Simulation summary

Crystal	System	Functional	Remark	Result
•In≡P2O dangling bond with an added Cl, near the Al<sub>2</sub>O<sub>3</sub>/InP(001) interface with In termination	interface 1 (cation-terminated upper (001) face of InP under Al<sub>2</sub>O<sub>3</sub>), 0.4 Å into InP	r2SCAN	one site in one model; includes a wider rearrangement of the stack; the site was built around H, so may be tight; a lower structure may be missing; the passivant also bonds to other atoms; not checked against measurements	energy gain upon attaching an isolated chlorine atom with the electron chemical potential at the VBM of InP 3.13 eV; energy cost of removing the bound Cl as a free atom with E<sub>F</sub> at mid-gap of InP 3.63 eV
(V_N + Cl) near the interface of polar-oriented GaN with overlying SiO<sub>2</sub>	at a depth of 1.3 Å in GaN, measured from interface 1 between its Ga face (0001) and SiO<sub>2</sub>	r2SCAN	one site in one model; the defect moves or rebonds away from this site; includes a wider rearrangement of the stack; its rebonding leaves an atom further out short of a bond; not checked against measurements	binding energy E<sub>b</sub> referenced to an isolated Cl atom, positive for a bound state, with the defect charge unchanged at +2 2.68 eV